Simulation summary

## SrLa2Se3 (space group P-3m1)
LDA results
density of electronic states g(E) within roughly 0.2 eV on either side of the Fermi level: 0.440 states/eV per atom

## Ir2Si (space group P-62m), on the lattice of Pt2Si
r2SCAN results
density of electronic states g(E) within roughly 0.2 eV on either side of the Fermi level: 1.081 states/eV per atom

## Ni2RuY3 (space group P4/mmm), on the lattice of Y3RuAu2
PBEsol results
density of electronic states g(E) within roughly 0.2 eV on either side of the Fermi level: 0.588 states/eV per atom
direction-averaged Drude plasma frequency: 4.094 eV
intraband plasma frequency ωp (E ∥ ab): 3.580 eV
Drude ħω_p (c-axis component): 4.964 eV
orientation-averaged ρλ product: 14.94 10⁻¹⁶ Ω m²
ρλ perpendicular to the c-axis: 18.29 10⁻¹⁶ Ω m²

## RbAg2H3 (space group Immm), on the lattice of RbNa2H3
LDA results
density of electronic states g(E) within roughly 0.2 eV on either side of the Fermi level: 0.154 states/eV per atom

## MoReS4 (space group Amm2)
LDA results
density of electronic states g(E) within roughly 0.2 eV on either side of the Fermi level: 0.525 states/eV per atom

## AlZn3Ni4 (space group I4/mmm), at 5 GPa
HSE06 results
density of electronic states g(E) within roughly 0.2 eV on either side of the Fermi level: 0.265 states/eV per atom

## Ti3IrRhIn3 (space group P-6)
r²SCAN+SOC results
remark: doubtful: the average over energy may be far from the value at the Fermi level itself, and can even change the other way
density of electronic states g(E) within roughly 0.2 eV on either side of the Fermi level: 0.394 states/eV per atom

## AgTi (space group Cmme), on the lattice of MgTi
r2SCAN results
density of electronic states g(E) within roughly 0.2 eV on either side of the Fermi level: 0.824 states/eV per atom
mean Fermi speed: 2.455 10⁵ m/s
direction-averaged Drude plasma frequency: 4.134 eV
orientation-averaged ρλ product: 13.70 10⁻¹⁶ Ω m²

## Pd3Hf (space group Pm-3m)
LDA results
density of electronic states g(E) within roughly 0.2 eV on either side of the Fermi level: 0.285 states/eV per atom
mean Fermi speed: 2.744 10⁵ m/s

## CuSr2Ba (space group P4mm)
PBEsol results
density of electronic states g(E) within roughly 0.2 eV on either side of the Fermi level: 0.969 states/eV per atom
Hill shear modulus: 10.37 GPa
VRH Young's modulus: 25.88 GPa
elastic stiffness constant C11: 41.52 GPa
elastic stiffness constant C12: 3.41 GPa
elastic stiffness constant C13: 9.23 GPa

## half-Heusler PtMgSb (space group F-43m), -1% biaxial strain in the (110) plane
LAK results
density of electronic states g(E) within roughly 0.2 eV on either side of the Fermi level: 0.387 states/eV per atom
mean Fermi speed: 8.472 10⁵ m/s
elastic strain energy: 2.148 meV per atom
avg. in-plane stress (+ = tension): -1.680 GPa

## NbNi2Si2 (space group P4/mbm)
LDA (VWN) results
density of electronic states g(E) within roughly 0.2 eV on either side of the Fermi level: 0.613 states/eV per atom